A C atom (in C7H6O; bonded to H, O and C, and to C of the surface) of reacted benzaldehyde (turned into C8H9O (with CH3 from the slab, on Si)) on TMS-functionalized α-cristobalite SiO₂(101) with 2.4 O-TMS and 2.4 OH per nm² (surface coverage 0.61 nm⁻²) was studied in r²SCAN ΔSCF on r²SCAN+rVV10 geometries (remark: not checked against measurements; one of several forms of this termination; other products may be lower), where its core-level C 1s binding-energy shift (relative to C bonded to H, O and C in gaseous benzaldehyde) equals -1.69 eV, its initial-state part of the C 1s shift (relative to C bonded to H, O and C in gaseous benzaldehyde) equals -0.75 eV and its final-state (screening) part of the C 1s shift (relative to C bonded to H, O and C in gaseous benzaldehyde) equals -0.94 eV.